Simulation summary

* Si dangling bond (backed by two Si and one Ge) with N in place of the Si near the interface of SiO2 on Si0.5Ge0.5(001) strained to Si, depth in Si0.5Ge0.5 = 0.8 Å, relative to interface 2: HISS (remark: one site in one model; one charge is only metastable; the same calculation in HSE06 missed its lab check) defect transition level (0/-1) above E_V of Si0.5Ge0.5 1.20 eV, defect transition level (-1/-2) above E_V of Si0.5Ge0.5 1.15 eV